First-principles data

[r2SCAN meta-GGA] TiSi₂ in Cmcm, migration of the argon interstitial, Ar kicks out Si and takes its lattice site en route (remark: not checked against measurements; the lowest interstitial has a host atom off its site, which may take a high barrier to reach; the small cell strains the interstitial, raising its energy; the small cell strains the saddle, raising its energy; one hop wasn't confirmed by a DFT saddle, so a barrier may be higher; a lower path may have been missed; reaching this path from the most stable site may cost more): migration barrier for diffusion along [001] (without zero-point energy) = 0.90 eV, migration barrier for diffusion along [001] (with zero-point energy) = 0.88 eV
[r2SCAN+rVV10 on rescaled r2SCAN geometries] ZrSi₂ in Cmcm, migration of the helium interstitial (remark: not checked against measurements; reaching this path from the most stable site may cost more): migration barrier for diffusion along [001] (without zero-point energy) = 1.18 eV, migration barrier for diffusion along [001] (with zero-point energy from r2SCAN) = 1.14 eV